Calculations on the band of the O-H stretch of weakly hydrogen-bonded OH bonded to Si (2 modes per cell) at the reacting site after the step O-HfCl3* + O → O-HfOCl2* + Cl (earlier: HfCl4 binds at O-H and loses Cl as HCl) on hydroxylated (101) face of α-cristobalite SiO₂ with 4.9 OH nm⁻² present as single silanols (cell covering 1.6 square nanometres) with PBEsol (remark: such values missed their lab check in r2SCAN+rVV10; the product may have lower forms) yield an intensity-weighted mean harmonic frequency of 3614 cm⁻¹.